Calculations on δ-AlO(OH) in #31 with r²SCANh yield a calculated bandgap of 7.9 eV.